First-principles data

formula; case; functional; remark; molecular E_ads, negative for exothermic adsorption [eV]
amorphous Al₂O₃ with 7.2 OH/nm²; "tetrakis(dimethylamido)hafnium adsorbed on a full inhibitor layer of acetic acid (bound by AcOH + OH* → C2H3O2* + H2O; 5.4 per nm²), less one molecule per cell,, supercell area of 1.11 nm²"; HSE06-D3(BJ)//r2SCAN+rVV10; "not checked against measurements; one patch of a glass that a learned potential made; the reference layer relaxed to a lower form; the slab has a lower form"; -1.01
amorphous SiO₂ with 4.1 OH/nm²; "dichlorobis(cyclopentadienyl)hafnium adsorbed on a full inhibitor layer of bis(dimethylamino)dimethylsilane (bound by SiMe2(NMe2)2 + H* → SiC4H12N* + C2H7N; 2.1 per nm²), supercell area of 1.45 nm²"; r2SCAN+rVV10; "not checked against measurements; one patch of a glass that a learned potential made; the slab has a lower form"; -0.86
amorphous Si3N4 with 4.3 NH2 and 4.3 NH per nm²; (dimethylamino)dimethyl(octyl)silane adsorbed, 2.33 nm² cell; ωB97M-V//r2SCAN+rVV10; "not checked against measurements; one patch of a glass that a learned potential made; the slab has a lower form"; -1.22
amorphous HfO₂ with 6.7 OH/nm²; N,N-dimethylaniline adsorbed, supercell area of 1.19 nm²; HSE06-D3(BJ)//r2SCAN+rVV10; "not checked against measurements; one patch of a glass that a learned potential made"; -1.33
hydroxylated monoclinic ZrO₂(1̄11) with 4.5 bridging OH nm⁻²; MoO2Br2 adsorbed, supercell area of 1.33 nm²; optB88-vdW//r2SCAN+rVV10; "not checked against measurements; includes a rearrangement of the surface; the adsorbed molecule has a nearly broken bond"; -2.36
Co(0001) at full monolayer H* coverage on fcc sites; butanethiol adsorbed, supercell area of 0.84 nm²; RPBE//r2SCAN+rVV10; not checked against measurements; 0.31
bare C54 TiSi₂(001) surface; "tetrakis(dimethylamido)hafnium adsorbed on a full inhibitor layer of aniline (bound by aniline → C6H6N* + H*; 4.5 per nm²), less one molecule per cell,, supercell area of 1.57 nm²"; r2SCAN+rVV10; "not checked against measurements; other bonds change too; the slab has a lower form"; -0.91
clean W(110); "bis(cyclopentadienyl)dimethylhafnium adsorbed on a full inhibitor layer of acetic acid (bound by AcOH → C2H3O2* + ½ H2; 7.4 per nm²), less one molecule per cell,, supercell area of 1.48 nm²"; optB88-vdW//r2SCAN+rVV10; not checked against measurements; -0.61
TiN(111) with a full monolayer of O at the next-layer N lattice sites and 1/3 ML H bonded to O; MoO2Cl2 adsorbed, supercell area of 0.93 nm²; optB88-vdW//r2SCAN+rVV10; "not checked against measurements; crowded by its periodic images; the adsorbed molecule is an ion"; -1.12
bare Mo(110); "Mo(C6H6)2 adsorbed on a full inhibitor layer of acetylacetone (enol) (bound by Hacac → C5H7O2* + ½ H2; 3.3 per nm²), 1.54 nm² cell"; rev-vdW-DF2//r2SCAN+rVV10; "not checked against measurements; a structure isn't fully relaxed"; -0.47
native oxide of tungsten, modeled as amorphous WO₃ with 4.1 OH per nm²; bis(cyclopentadienyl)dimethylhafnium adsorbed, supercell area of 1.46 nm²; r2SCAN+rVV10; "not checked against measurements; one patch of a glass that a learned potential made"; -0.95
clean Cu(111); "H2O adsorbed on a full inhibitor layer of methanethiol (bound by MeSH → CH3S* + ½ H2; 6.1 per nm²), supercell area of 1.48 nm²"; r2SCAN+rVV10; this method missed its lab check on layers' densities and losses; -0.30